DFT results

compound  system  theory  remark  result
substitutional C on the Ti site 1.0 Å below the Si-terminated C49-TiSi2(021) surface  axes a < c < b, C relaxes off the site  r2SCAN+rVV10 on rescaled rev-vdW-DF2 geometries  the same calculation in rev-vdW-DF2 missed its lab check on pure metals; the real surface would probably be partly covered by its own adatoms; metastable, as a structure with a displaced host atom lies lower  formation energy of substitutional C at the Ti site with respect to CH4(g) − 2 H2(g) and Ti(s) 5.05 eV; ΔE_seg (this site minus the equivalent site at 4.5 Å depth) -0.87 eV
P_Mo defect at a depth of 0.1 Å in Mo/Si-terminated tetragonal MoSi2(110)  P relaxes off the site  BEEF-vdW on rescaled rev-vdW-DF2 geometries  the same calculation in rev-vdW-DF2 missed its lab check on pure metals; metastable, as the impurity lies lower away from the site  substitution energy of P for Mo (P referenced to gas-phase PH3 minus 3/2 H2, Mo to solid Mo) 1.02 eV; ΔE_seg (this site minus the equivalent site at 4.6 Å depth) -3.55 eV